Computed values

DFT-PBEsol run on hydroxylated (101) face of α-cristobalite SiO2 with 4.9 OH nm⁻² present as single silanols, band of the rock of CH3 bonded to N (the 3rd highest in wavenumber of 4 such; 2 modes per cell) at the reacting site after the step Hf-O-H* + SiH(NMe2)3 → Hf-O-SiH(NMe2)2* + HNMe2 (earlier: HfCl4 binds at O-H and loses Cl as HCl, then H2O replaces the grafted group's Cl with OH, releasing HCl (three times)), 1.6 nm² cell (remark: not checked against measurements; the product may have lower forms; rough, from few k-points) finished: total in-plane IR intensity per cell (both components added) = 4.7 km/mol
TASK on r2SCAN+rVV10 geometries run on 2H-WSe2 (space group P63/mmc) with Ge replacing 2.08% of the Se atoms (6.7×10²⁰ cm⁻³), bulk layered crystal, periodic array of neutral dopants, at the undoped r2SCAN+rVV10 lattice, no spin-orbit coupling (remark: not checked against measurements) finished: dopant-induced shift of the lowest CBM sublevel = -0.066 eV, spectral weight of the lowest level of the split conduction band edge = 29 %, shift with doping of the next-to-lowest level of the split conduction band minimum (CBM) = 0.033 eV, CB-edge spectral weight in the 2nd-lowest split level = 60 %
HSE06-D3(BJ)//r2SCAN+rVV10 run on otherwise H-covered Si(001)-2×1 with rebonded SB steps, reaction SiH2CH3* + H* → SiH2* + CH4(g) (elimination from an adsorbed fragment; the group's CH3 leaves with the other site's H) at two neighbouring rebonded atoms at a step's foot (Si-SiH2CH3 and Si-H), 4.73 nm² cell (remark: not checked against measurements; other bonds change too; the path's product lies well above the lowest) finished: overall reaction energy, products separated = 1.19 eV, surface reaction energy excluding product desorption = 1.00 eV, desorption energy E_des (gaseous product) = 0.19 eV
rev-vdW-DF2 run on hydroxyl-terminated monoclinic HfO2(-111) with 2.3 terminal and 2.3 bridged OH per nm², band of the Hf-O stretch of O bonded to Hf and Mo (mixed with the antisymmetric Hf-O stretch of O bonded to three Hf and Mo; the higher in wavenumber of 2 such; 2 modes per cell) at the reacting site after the step O-H* + O-MoO2Cl* → (O)2MoO2* + HCl (earlier: MoO2Cl2 binds at O-H and loses Cl as HCl), 1.3 nm² cell (remark: not checked against measurements; other bonds also changed, which the equation doesn't show; the product may have lower forms; less sure, as it couples to atoms that were held) finished: IIR per cell (E ⊥ surface) = 16 km/mol
DFT-r2SCAN run on Mo (Im-3m), cleavage through a sheet of Ag on Mo sites in the (100) plane, 2.52 Ag per nm² or 1 per 4 primitive cells of the plane, neutral cell, cut between atomic planes 1.58 Å apart (remark: r2SCAN probably overstates the clean faces' magnetism) finished: decohesion stress at 0.25 Å opening without atomic relaxation = 25.5 GPa, decohesion stress at 0.45 Å opening without atomic relaxation = 34.6 GPa, decohesion stress at 0.65 Å opening without atomic relaxation = 36.8 GPa, decohesion stress at 0.9 Å opening without atomic relaxation = 34.1 GPa, decohesion stress at 1.4 Å opening without atomic relaxation = 24.3 GPa, decohesion stress at 2.2 Å opening without atomic relaxation = 10.8 GPa
harmonic transition-state theory on r2SCAN+rVV10//rev-vdW-DF2 run on reaction AlH3(N(CH3)3)* → AlH2(N(CH3)3)* + H* on a rhodium (111) surface precovered with 6.0 Cl nm⁻², 1.01 nm² cell (remark: the same calculation in rev-vdW-DF2 missed its lab check on clean surfaces' barriers; an adsorbed state may be short-lived; it may split as it lands; the saddle has no imaginary mode on a rigid slab; the saddle is mainly another motion than the bond's breaking; the slab's lower magnetic state isn't used; may be too fast, as any rise to the separated fragments isn't counted) finished: log₁₀ of the forward rate constant kf (s⁻¹) at 200 °C = 12.6, log₁₀ of the forward rate constant kf (s⁻¹) at 300 °C = 12.6, log₁₀ of the forward rate constant kf (s⁻¹) at 400 °C = 12.6
rev-vdW-DF2 run on β-Si3N4(0001) covered with NH2 (6.0 nm⁻²) and NH (6.0 nm⁻²), band of the antisymmetric Si-N stretch of NH2 bonded to two Si (one mode per cell) at the reacting site after the step N-H* + MoCl5 → N-MoCl4* + HCl, 1.5 nm² cell (remark: such values missed their lab check in r2SCAN+rVV10; other bonds also changed, which the equation doesn't show; the product may have lower forms; less sure, as it couples to atoms that were held) finished: vibrational frequency in the harmonic approximation = 701 cm-1
transition-state theory on ωB97M-V//r2SCAN+rVV10 run on hydroxylated anatase TiO2(001) with 4.7 μ1-OH per nm², etch step *Ti + *OH + HCl(g) → *Ti-Cl + H2O(g) (HCl turning OH into H2O), 1.28 nm² cell (remark: not checked against measurements; the products lie above the transition state) finished: base-10 logarithm of the forward rate per unoccupied site in s⁻¹, from the gas at 1 Torr, 25 °C = -0.6, base-10 logarithm of the forward rate per unoccupied site in s⁻¹, from the gas at 1 Torr, 250 °C = 0.4, base-10 logarithm of the forward rate per unoccupied site in s⁻¹, from the gas at 1 Torr, 600 °C = 0.9, lg(k/s⁻¹) at 25 °C, reactant already adsorbed = 3.5, lg(k/s⁻¹) at 250 °C, reactant already adsorbed = 7.1, lg(k/s⁻¹) at 600 °C, reactant already adsorbed = 8.9
DD-PBE0 run on interstitial O in amorphous In-Zn oxide (In:Zn = 1:2), at a site where it rests at charge 0 as a peroxide ion, with O bonded to In at 2.18 Å, In at 2.23 Å, In at 2.32 Å, and O bonded to Zn at 2.02 Å, Zn at 2.05 Å, Zn at 2.27 Å (remark: a learned potential made the glass; not checked against measurements, and a related check on crystals missed; a single hole may be bound too weakly; one site in one model; a lower form exists; includes a lasting rearrangement of the glass; a lower form of another sort isn't counted) finished: Ec − ε(−1/−2) = 1.42 eV, ε(−1/−2) − Ev = 1.19 eV
DFT-r2SCAN run on amorphous In-Zn-O with In:Zn = 5:1, O atom (bonded to 2 In and 2 Zn; 2.80 Å from the defect) at interstitial H (charge -1; as H on metal; nearest metals In at 1.9 Å, In at 1.9 Å, In at 3.2 Å, In at 3.2 Å and In at 3.5 Å) (remark: such values missed their lab check; a learned potential made the glass; usually not the lowest form at this charge; includes a lasting rearrangement of the glass) finished: NQCC C_Q for ¹⁷O = -1.97 MHz, η (EFG) = 0.77
rev-vdW-DF2 run on Cu(iPr-amd) adsorbed on Al-terminated θ-CuAl2(001) precovered with 1.1 iPr-amd per nm², 1.83 nm² cell, iPr-amd: N,N'-diisopropylacetamidinate (remark: this method missed its lab check on clean surfaces) finished: E_ads (negative if bound) = -4.42 eV, weakening of adsorption relative to the clean surface (positive if weaker) = -0.10 eV
rev-vdW-DF2 run on ruthenocene on clean Ru(10-10), coverage 1.09 per nm², intact (remark: the same calculation in r2SCAN+rVV10 missed its lab check; at best metastable, as a reacted form is lower in r2SCAN+rVV10) finished: adsorption energy E_ads (negative = exothermic) = -1.31 eV
r2SCAN+rVV10 run on γ-InSe (R3m) with 2 at.% of the In sublattice occupied by Si (3.4×10^20 cm^-3), bulk layered crystal, periodic array of neutral dopants, site beside 3 Se and 1 In (in its layer's lower half, along z), at the undoped r2SCAN+rVV10 lattice, a competing form, moved to the site beside 3 Se and 1 In (in its layer's upper half, along z), site symmetry 3m (remark: not checked against measurements) finished: total energy relative to the favored structure with 3m site symmetry = 0.01 eV, avg. NN bond length at the Si atom = 2.420 Å, minimum nearest-neighbour distance of Si = 2.341 Å, maximum nearest-neighbour distance of Si = 2.658 Å, displacement Δr of Si relative to the host lattice site = 0.04 Å
HSE06 on r2SCAN geometries run on amorphous In-Ga-O with In:Ga = 1:5, O atom (bonded to 3 Ga; 3.63 Å from the defect) at an O vacancy holding one H (charge -1; as H on metal; the missing O was bonded to 1 In and 2 Ga; nearest metals Ga at 1.8 Å, In at 2.1 Å, Ga at 2.1 Å, Ga at 3.4 Å and Ga at 3.6 Å) (remark: such values missed their lab check; a learned potential made the glass; metals trap two of the electrons, and in HSE06 such forms are almost never as stable as charge +1) finished: NQCC C_Q for ¹⁷O = 5.56 MHz
ωB97M-V//ωB97X-D3(BJ) run on gas-phase dissociation Pd(NH2)(acac)⁻ → Pd(NH2) + acac⁻, acac: acetylacetonato (remark: not checked against measurements) finished: fragmentation energy at 0 K = 1.67 eV
RPBE ΔSCF on r2SCAN+rVV10 geometries run on clean Cu(111), C atom (bonded to 2 H and 2 C) of intact adsorbed (3-dimethylaminopropyl)dimethylindium, coverage 1.14 per nm² (remark: its lab check passed, but had no case like this; partly dissociated, with a bond stretched by over 18%; at best metastable, as a reacted form is lower) finished: C 1s core-level binding energy relative to EF (calibrated against one experimental peak) = 284.28 eV
DFT-r2SCAN run on a-Si2N2O (NH2: 1.7 nm⁻², OH: 3.4 nm⁻², NH: 3.4 nm⁻²), recoil ejection of O from the surface, kick along the outward normal to the O atom, which has 2 O-Si bonds to the surface and lies 2.79 Å below the highest atom, 1.18 nm² cell at 0 K (remark: a learned potential made the glass) finished: mean oxygen-silicon bond length to the surface before the kick = 1.63 Å, QTAIM charge of the kicked O atom prior to the kick = -1.64 e, mean Bader charge ⟨q_Si⟩ of its bonding partners before the recoil = 3.13 e
DFT-r2SCAN run on TaN (P-6m2), interstitial Mg finished: magnetic moment on the Mg atom = 0 Bohr magnetons, Ω_rel = 14.7 Å^3, shortest Mg-N interatomic distance = 1.84 Å, shortest Mg-Ta interatomic distance = 2.37 Å
RPBE on r2SCAN geometries run on rearranged form of amorphous Al2O3 with OH, then modified (added HF: 7.2 per nm²), recoil ejection of AlF2 from the surface, kick along the outward normal to the group AlF2 as a whole, which has 1 Al-O and 2 Al-F bonds to the surface and whose Al lies 1.99 Å below the highest atom, 1.11 nm² cell at 0 K (remark: not checked against measurements; a learned potential made the glass) finished: frozen-geometry removal energy E_rem of neutral AlF2 = 7.88 eV
DFT (LDA) run on HfSSe(Se-Hf-S)/SnS2 in AbC BcA stacking, HfSSe on top and its atoms listed from the bottom, sites lettered from the bottom, anions in capitals, strained to a common lattice (remark: not checked against measurements) finished: calculated bandgap energy = 0.39 eV
HISS run on interstitial O near the interface of amorphous Hf0.5Zr0.5O2 on amorphous SiO2, 4.0 Å into the amorphous Hf0.5Zr0.5O2 from interface 1, bonded to 3 Hf + 1 O at charge +2, bonded to 1 Hf + 1 Si at charge -2, Fermi level at the VBM of amorphous Hf0.5Zr0.5O2, against O2 molecules (remark: one site in one model; includes a wider rearrangement of the stack; not converged with the cell's size; its depth differs with its charge; not checked against measurements) finished: ΔEf, charge state -1 = 3.73 eV, ΔEf, charge state -2 = 5.04 eV
DLPNO-CCSD(T)/CBS//B3LYP-D4 plus ωB97M-V/SMD solvation run on H3O⁺-mediated hydrolysis of the Si–O bond of Si(OH)2F-OH in water, 3 further explicit waters, etchant at 1 mol/L, associative path (remark: this method missed its lab check; in ωB97M-V/SMD it lies below a neighboring minimum, so is no barrier from that side; probably too high, as the hydronium must stay beside the bond) finished: relative Gibbs energy of TS1 (Si-O formation, 25 °C, separated reactants taken as zero) = 66.0 kJ/mol, ΔG of TS2 vs. separated reactants (H transfer, 25 °C) = 64.1 kJ/mol, Gibbs free energy of TS3 (H transfer) relative to the separated reactants at 25 °C = 65.8 kJ/mol
transition-state theory on r2SCAN+rVV10 with RPBE's prefactor run on Re adatom on Ni(100) (remark: this method missed its lab check on barriers; the adatom is metastable, as it's lower once it enters or rearranges the surface; the prefactor is assumed, and may be tenfold off) finished: per-path rate constant for adatom exchange with a surface atom at 25 °C = 5e-05 s⁻¹, per-path rate constant for adatom exchange with a surface atom at 100 °C = 0.13 s⁻¹, per-path rate constant for adatom exchange with a surface atom at 250 °C = 940 s⁻¹, per-path rate constant for adatom exchange with a surface atom at 400 °C = 130000 s⁻¹
DFT-r2SCAN run on hexagonal GaN, point defect Ta_i, charge +3 finished: on-site IFC of Ta (softest axis) = 16.8 eV/Å², intermediate principal on-site spring constant k_mid of tantalum = 31.7 eV/Å², on-site force constant of Ta along the stiffest direction = 42.7 eV/Å²